low-density amorphous InGaZnO4 (4.75 g/cm³), O atom (bonded to 1 In, 1 Ga and 1 Zn at 1.88 to 2.09 Å), sample 1, generated by quenching, no defect introduced by LAK on r²SCAN geometries (remark: such values missed their lab check; a learned potential made the glass) → oxygen-17 quadrupolar coupling C_Q 4.32 MHz